Simulation summary

Compound	Symmetry	System	Method	Remark	Result	measured
IrOsGd2P2O2	P-4m2	-	r2SCAN	-	Vzz(Os) 12.4 ×10²¹ V/m²; Os-site field-gradient asymmetry parameter 0.00	-
zinc-blende GaAs	F-43m	Si on As's site next to Zn on Ga's site	r2SCAN	-	complex binding energy (isolated defects minus complex) for Si_As[−] + Zn_Ga[−] -> (Si_As–Zn_Ga)[2−] -0.56 eV	-
VCrGa2O6	R3	-	r²SCAN+U	-	r.m.s. amplitude of thermal vibration of O along the c-axis at T = 298 K 0.071 Å; u_rms,⊥c(O, 298 K) 0.066 Å	-
YSrF5	C2/c	O_F, site 4e at 0 0.88 0.25	r²SCAN with HSE06 band edges	-	(3+/2+) defect level above the top of the valence band 0.80 eV	-
C10H24BrN2NaO5	C2	electrons in the conduction band	HSE06 + spin-orbit coupling	-	largest ratio of power factor to scattering time at 300 K 4.7 ×10¹⁰ W/(m K² s); largest ratio of power factor to scattering time at 600 K 9.0 ×10¹⁰ W/(m K² s); largest ratio of power factor to scattering time at 900 K 11 ×10¹⁰ W/(m K² s)	-
diamond-cubic Ge	Fd-3m	Te on Ge's site	DD-RSH-CAM	further charges may be stable	zero-phonon line for hole capture in charge state +1 0.47 eV; E_rel (h⁺ capture at q = +1) 0.14 eV; mean phonon energy Eph for capture of a hole by the +1 charge state 26 meV; vertical emission energy for radiative hole capture by the +1 state 0.34 eV; emission linewidth at 300 K for hole capture by the +1 charge state 0.20 eV	-
Au4SnP10	R3m	-	r2SCAN	-	root-mean-square displacement of Au along one axis at 298 K 0.168 Å; root-mean-square displacement of Sn along one axis at 298 K 0.144 Å; root-mean-square displacement of P along one axis at 298 K 0.086 Å	-
body-centered cubic potassium	-	-	rev-vdW-DF2	-	aggregate shear modulus 1.29 GPa	shear modulus 1.3 GPa (bcc)